Simulation summary

At the r2SCAN+rVV10 level, the band of the Hf-N stretch of N bonded to two C and Hf (mixed with the rock of CH3 bonded to N; the 2nd highest in wavenumber of 3 such; one mode per cell) at the reacting site after the step O-H* + Hf(NEtMe)4 → O-Hf(NEtMe)3* + HNEtMe on a-SiO2 terminated by OH at an areal density of 4.1 nm⁻² (1.5 nm² cell) (remark: such values missed their lab check in r2SCAN+rVV10; one small patch, and a learned potential made the glass; the product may have lower forms) shows a harmonic frequency of 534 cm^-1 and a harmonic frequency with H replaced by D of 481 cm^-1.

According to rev-vdW-DF2, the band of the antisymmetric N-H stretch of weakly hydrogen-bonded NH2 bonded to Ga (6 modes per cell) on saturated GaN(10-10) with one Ga–NH2 bond per topmost Ga and one N–H bond per topmost N (1.0 nm² cell) has an ω_harm (intensity-weighted mean) of 3405 cm^-1.

At the ωB97X-D3(BJ) level, gaseous GeOBr⁻ (singlet, anion of: bromooxogermanium) shows a harmonic vibrational frequency of mode 1 of 3 (ascending order) of 141 cm^-1, a harmonic vibrational frequency of mode 2 of 3 (ascending order) of 213 cm^-1 and a harmonic vibrational frequency of mode 3 of 3 (ascending order) of 948 cm^-1.

At the r²SCAN level, a pair made of a vacancy on the Al sublattice and H in an interstitial position in AlN (charge 0, Cs symmetry, local vibrational mode: the 3rd highest of 3, a bend or wag of H across its bond to N) (remark: the ground state's spin is unsure) shows a harmonic vibrational frequency of 962 cm^-1 and a harmonic vibrational frequency with one ¹⁴N atom 1.03 Å from the defect's H replaced by ¹⁵N of 958 cm^-1.

According to ωB97X-D3(BJ), gaseous MgH2 (name: magnesium dihydride) has a harmonic vibrational frequency of mode 1 of 4 (ascending order) of 463 cm^-1, a harmonic vibrational frequency of mode 2 of 4 (ascending order) of 463 cm^-1, a harmonic vibrational frequency of mode 3 of 4 (ascending order) of 1628 cm^-1 and a harmonic vibrational frequency of mode 4 of 4 (ascending order) of 1652 cm^-1.

According to HSE06 at r2SCAN's lattice, a pair made of N in an interstitial position and N in an interstitial position in 4H-SiC (4H polytype, charge 0, C1 symmetry, local vibrational mode: the highest of 5 found about its light atoms, shared by the defect's N and N) has a harmonic vibrational frequency of 1362 cm^-1.

According to RPBE at r2SCAN's lattice, a pair made of an Au substitutional and a C substitutional in Si (charge -1, C3v symmetry, local vibrational mode: the only one, 2-fold degenerate) has a harmonic vibrational frequency (64-site supercell, single k-point) of 684 cm^-1.

At the rev-vdW-DF2 level, the band of the O-H stretch of weakly hydrogen-bonded OH bonded to two Hf (one mode per cell) at the reacting site after the step O-H* + HfI4 → O-HfI3* + HI on hydroxylated monoclinic HfO2(-111), with 2.3 terminal OH and 2.3 bridging OH per nm² (1.3 nm² cell) (remark: such values missed their lab check in r2SCAN+rVV10; the product may have lower forms) shows a harmonic frequency of 3476 cm^-1.

According to GGA-PBEsol, the band of the Ge-H stretch of GeH bonded to three Ge (2 modes per cell) at the reacting site before the step Ge-H* + HfCl4 → Ge-HfCl3* + HCl on H-terminated Ge(100)-(2×1) (one H per dimer atom) (1.3 nm² cell) has an ω_harm (intensity-weighted mean) of 1996 cm^-1.

According to r²SCAN, Al on In's site next to C on O's site in bixbyite In2O3 (Ia-3) (charge +4, C1 symmetry, local vibrational mode: the 2nd highest of 7 found about its light atoms, mainly a stretch of O-C) (remark: its lab check passed, but had no case like this; further local modes may be missing) has a harmonic vibrational frequency of 1384 cm^-1, a harmonic LVM frequency (defect carbon as ¹³C instead of ¹²C) of 1348 cm^-1 and a harmonic frequency ω with an O atom 1.28 Å away from the defect's C labeled as ¹⁸O instead of ¹⁶O of 1358 cm^-1.

At the r²SCAN level, a pair made of a Mg atom occupying a Si lattice site and a vacancy on the N sublattice in beta-Si3N4 (charge +1, Cs symmetry, local vibrational mode: the highest of 2, mostly of atoms other than the defect's Mg) shows a harmonic vibrational frequency of 1203 cm^-1.

At the r²SCAN level, a pair made of a C atom occupying a S lattice site and H in an interstitial position in 2H-WS2 (P6_3/mmc) (2H polytype, at the measured lattice, charge -1, C3v symmetry, local vibrational mode: the 2nd highest of 4, a bend or wag of H across its bond to C, 2-fold degenerate) shows a harmonic vibrational frequency of 875 cm^-1, a harmonic vibrational wavenumber (fewer displacements, as in the comparison of functionals) of 878 cm^-1 and a harmonic LVM frequency (defect carbon as ¹³C instead of ¹²C) of 872 cm^-1.

At the HSE06 at r2SCAN's lattice level, a pair made of a Si atom occupying an As lattice site and H in an interstitial position in GaAs (charge 0, nearly C3v symmetry, local vibrational mode: the 2nd highest of 6, an asymmetric Ga-Si-Ga stretch) shows a harmonic vibrational frequency (64-site supercell, single k-point) of 419 cm^-1.

According to ωB97X-D3(BJ), gaseous ZrCl2 (name: zirconium dichloride) has a harmonic vibrational frequency of mode 1 of 3 (ascending order) of 50 cm^-1, a harmonic vibrational frequency of mode 2 of 3 (ascending order) of 362 cm^-1 and a harmonic vibrational frequency of mode 3 of 3 (ascending order) of 413 cm^-1.

According to ωB97X-D3(BJ), gaseous AsO2I⁻ (doublet, anion of: iododioxoarsenic) has a harmonic vibrational frequency of mode 1 of 6 (ascending order) of 133 cm^-1, a harmonic vibrational frequency of mode 2 of 6 (ascending order) of 141 cm^-1, a harmonic vibrational frequency of mode 3 of 6 (ascending order) of 237 cm^-1, a harmonic vibrational frequency of mode 4 of 6 (ascending order) of 323 cm^-1, a harmonic vibrational frequency of mode 5 of 6 (ascending order) of 901 cm^-1 and a harmonic vibrational frequency of mode 6 of 6 (ascending order) of 928 cm^-1.

According to ωB97X-D3(BJ), gaseous BOF2 (name: difluorooxoboron) has a harmonic vibrational frequency of mode 1 of 6 (ascending order) of 379 cm^-1, a harmonic vibrational frequency of mode 2 of 6 (ascending order) of 457 cm^-1, a harmonic vibrational frequency of mode 3 of 6 (ascending order) of 664 cm^-1, a harmonic vibrational frequency of mode 4 of 6 (ascending order) of 880 cm^-1, a harmonic vibrational frequency of mode 5 of 6 (ascending order) of 1443 cm^-1 and a harmonic vibrational frequency of mode 6 of 6 (ascending order) of 1446 cm^-1.

According to ωB97X-D3(BJ), gaseous HfCl2Br⁻ (singlet, anion of: bromodichlorohafnium) has a harmonic vibrational frequency of mode 1 of 6 (ascending order) of 37 cm^-1, a harmonic vibrational frequency of mode 2 of 6 (ascending order) of 52 cm^-1, a harmonic vibrational frequency of mode 3 of 6 (ascending order) of 67 cm^-1, a harmonic vibrational frequency of mode 4 of 6 (ascending order) of 220 cm^-1, a harmonic vibrational frequency of mode 5 of 6 (ascending order) of 324 cm^-1 and a harmonic vibrational frequency of mode 6 of 6 (ascending order) of 329 cm^-1.

At the rev-vdW-DF2 level, the band of the skeletal bend at B bonded to two F and Ru (mixed with the skeletal bend at Ru bonded to B and 9 Ru; the lower in wavenumber of 2 such; one mode per cell) at the reacting site before the step F* + BF2* → BF3 (earlier: BF3 dissociates at its bond to F) on uncovered (0001) face of ruthenium (1.0 nm² cell) (remark: such values missed their lab check in r2SCAN+rVV10) shows a harmonic frequency of 409 cm^-1.

At the r²SCAN level, a pair made of a Mg atom occupying a Zr lattice site and H in an interstitial position in monoclinic ZrO2 (charge -1, C1 symmetry, local vibrational mode: the 2nd highest of 2, a bend or wag of H across its bond to O) shows a harmonic vibrational frequency of 1122 cm^-1 and an ω_harm (defect H → D) of 815 cm^-1.

At the ωB97X-D3(BJ) level, gaseous Pd(OH)⁺ (triplet, cation of: hydroxopalladium) shows a harmonic vibrational frequency of mode 1 of 3 (ascending order) of 506 cm^-1, a harmonic vibrational frequency of mode 2 of 3 (ascending order) of 760 cm^-1 and a harmonic vibrational frequency of mode 3 of 3 (ascending order) of 3683 cm^-1.

At the ωB97X-D3(BJ) level, gaseous AlFCl2 (name: dichlorofluoroaluminium) shows a harmonic vibrational frequency of mode 1 of 6 (ascending order) of 151 cm^-1, a harmonic vibrational frequency of mode 2 of 6 (ascending order) of 201 cm^-1, a harmonic vibrational frequency of mode 3 of 6 (ascending order) of 235 cm^-1, a harmonic vibrational frequency of mode 4 of 6 (ascending order) of 446 cm^-1, a harmonic vibrational frequency of mode 5 of 6 (ascending order) of 646 cm^-1 and a harmonic vibrational frequency of mode 6 of 6 (ascending order) of 889 cm^-1.

According to ωB97X-D3(BJ), gaseous RuO2I⁻ (singlet, anion of: iododioxoruthenium) has a harmonic vibrational frequency of mode 1 of 6 (ascending order) of 130 cm^-1, a harmonic vibrational frequency of mode 2 of 6 (ascending order) of 193 cm^-1, a harmonic vibrational frequency of mode 3 of 6 (ascending order) of 197 cm^-1, a harmonic vibrational frequency of mode 4 of 6 (ascending order) of 314 cm^-1, a harmonic vibrational frequency of mode 5 of 6 (ascending order) of 961 cm^-1 and a harmonic vibrational frequency of mode 6 of 6 (ascending order) of 1031 cm^-1.

At the PBEsol at r2SCAN's lattice level, O in an interstitial position in cubic diamond (C) (charge 0, C2 symmetry, local vibrational mode: the highest of 2 found about its light atoms, an asymmetric C-O-C stretch) shows a harmonic vibrational frequency of 1904 cm^-1.